{"formula": "GaMe3 adsorbed on Ru(0001), with a quarter layer of O in hcp hollows (2×2)", "case": "not dissociated, surface concentration 0.99E14 cm-2", "xc": "rev-vdW-DF2", "remark": "at best metastable, as a reacted form is lower in r2SCAN+rVV10", "shortest bond from adsorbate H to surface Ru [Å]": 2.00}